(112̄0) SnSi₂Ge₃ surface (space group P3m1), hydrogen-terminated film, 4.1 Å thick by DFT-PBE (remark: doubtful: it includes the strain energy of another functional's geometry) -> surface energy relative to the bulk and H2 molecules 0.227 J/m²
(112̄0) Sn₂SiGe₃ surface (space group P3m1), hydrogen-terminated film, 6.3 Å thick by PET-MAD-S 1.6 (machine-learned potential) -> surface energy relative to the bulk and H2 molecules 0.422 J/m²
(112̄0) 2H-SiC surface, hydrogen-terminated film, 6.2 Å thick by DFT-PBE -> surface energy relative to the bulk and H2 molecules -0.036 J/m²
Ge3Si (space group R3m), (11-20) surface, 7.9 Å film, hydrogen-capped by DFT-PBEsol -> surface energy relative to the bulk and H2 molecules 0.316 J/m²
(100) Ge₄Si surface (space group C2/m), hydrogen-terminated film, 17.1 Å thick by SevenNet-l3i5 (machine-learned potential) (remark: doubtful: the cell's symmetry or starting geometry may have kept it from a lower structure) -> surface energy relative to the bulk and H2 molecules 0.511 J/m²
(110) zincblende SiGe surface (space group F4̄3m), hydrogen-terminated film, 9.8 Å thick by DFT-PBEsol -> surface energy relative to the bulk and H2 molecules 0.263 J/m²
(0001) hexagonal diamond Sn surface, hydrogen-terminated film, 15.2 Å thick by DFT-PBEsol -> surface energy relative to the bulk and H2 molecules 0.385 J/m²
lonsdaleite (C) (space group P63/mmc), (0001) surface, 10.4 Å film, hydrogen-capped by DFT-PBEsol -> surface energy relative to the bulk and H2 molecules -0.979 J/m²
Si3Ge2Sn (space group Imm2), (010) surface, 8.1 Å film, hydrogen-capped by PW91 (remark: doubtful: it includes the strain energy of another functional's geometry) -> surface energy relative to the bulk and H2 molecules 0.222 J/m²
(110) zincblende SnC surface, hydrogen-terminated film, 3.6 Å thick by PET-MAD-S 1.6 (machine-learned potential) -> surface energy relative to the bulk and H2 molecules -0.115 J/m²
(010) SnGeSi₄ surface (space group Cm), hydrogen-terminated film, 6.0 Å thick by PET-OMAD-S (machine-learned potential) -> surface energy relative to the bulk and H2 molecules 0.193 J/m²
(101̄0) SnGe surface (space group P3̄m1), hydrogen-terminated film, 11.1 Å thick by DFT-PBEsol -> surface energy relative to the bulk and H2 molecules 0.214 J/m²